DFT (LDA) run on ZnAlAsS (space group R3m) (remark: doubtful: it includes the strain energy of another functional's geometry) finished: enthalpy of formation = -0.67 eV atom⁻¹
hybrid DFT (HSE06) run on SrAgSb (space group P6_3/mmc) (remark: doubtful: it includes the strain energy of another functional's geometry) finished: enthalpy of formation = -0.86 eV atom⁻¹
PET-OMat-S (machine-learned potential) run on MnCoAl (space group P4/nmm) finished: enthalpy of formation = -0.28 eV atom⁻¹
hybrid DFT (HSE06) run on CuAuZnGeSe4 (space group I-4) finished: enthalpy of formation = -0.38 eV atom⁻¹
r²SCAN+D3(BJ) run on K2SO3 (space group P-3m1) finished: enthalpy of formation = -1.93 eV atom⁻¹; vs expt.: formation enthalpy -266.9 kcal/mol, or -1.929 eV/atom (hexagonal)
DFT (r2SCAN) run on CoCu3 (space group R-3m) finished: enthalpy of formation = 0.06 eV atom⁻¹
vdW-DF-cx run on BaZnO2 (barium zinc oxide) (space group Cmcm) (remark: doubtful: it includes the strain energy of another functional's geometry) finished: enthalpy of formation = -2.21 eV atom⁻¹
r²SCAN+SOC run on HfTaZnGa (space group I-4m2) (remark: doubtful: it includes the strain energy of another functional's geometry) finished: enthalpy of formation = -0.23 eV atom⁻¹
DFT (r2SCAN) run on SrPdAs (space group P6_3/mmc) finished: enthalpy of formation = -1.09 eV atom⁻¹
r²SCAN+D3(BJ) run on AgAuAl2S4 (space group I-4) (remark: doubtful: it includes the strain energy of another functional's geometry) finished: enthalpy of formation = -0.86 eV atom⁻¹
LAK run on SnHg2Cd2S5 (space group Imm2) (remark: doubtful: it includes the strain energy of another functional's geometry) finished: enthalpy of formation = -0.41 eV atom⁻¹
SCAN+rVV10 run on KYO2 (space group P63/mmc) finished: enthalpy of formation = -3.14 eV atom⁻¹
MACE-MPA-0 (machine-learned potential) run on BaPtO3 (space group C2/m) finished: enthalpy of formation = -1.64 eV atom⁻¹
DFT (r2SCAN) run on TiTaIr2 (space group Pm) finished: enthalpy of formation = -0.78 eV atom⁻¹
r²SCAN+rVV10+SOC run on La4Se3SAt4 (space group Cm) (remark: doubtful: it includes the strain energy of another functional's geometry) finished: enthalpy of formation = -1.92 eV atom⁻¹
hybrid DFT (HSE06) run on MgZnO2 (space group I-42d) finished: enthalpy of formation = -2.11 eV atom⁻¹
DFT-PBEsol run on RbNa2BiBr6 (space group R3) finished: enthalpy of formation = -1.40 eV atom⁻¹
DFT (LDA) run on NaGaSn (space group P6_3/mmc) finished: enthalpy of formation = -0.12 eV atom⁻¹
SCAN run on HfIr (space group P4/mmm) finished: enthalpy of formation = -1.09 eV atom⁻¹; vs expt.: HfIr (phase not stated): formation enthalpy -196.1 kJ/mol (crystal structure not reported)
DFT (r2SCAN) run on Ca2In2I5Cl (space group Amm2) finished: enthalpy of formation = -1.56 eV atom⁻¹
DFT (r2SCAN) run on Mn2AuGe (space group P4/mmm) finished: enthalpy of formation = -0.15 eV atom⁻¹
DFT-PBEsol run on Ti2CSi (space group Pmc2_1) finished: enthalpy of formation = -0.57 eV atom⁻¹
hybrid DFT (HSE06) run on WV3C4 (space group Amm2) finished: enthalpy of formation = 0.15 eV atom⁻¹
r²SCAN+SOC run on NbMoPt4 (space group Pmmm) finished: enthalpy of formation = -0.56 eV atom⁻¹